Al at the coincidence interface of Ru(0001) with Al-terminated α-Al2O3(0001), areal solute density 1/0.76 nm⁻², commensurate 3:1 surface cells, θ = 30°, ε(Al2O3) = -1.6%, -1.6% by PBEsol (remark: the same calculation in r2SCAN missed its lab check; an idealized interface, with no sites tried inside the Al2O3; the cell's two interfaces act on each other across the thin layer) => Rice-Wang strengthening energy per solute atom (positive = strengthening, negative = embrittling), solute remaining on the Ru surface -0.40 eV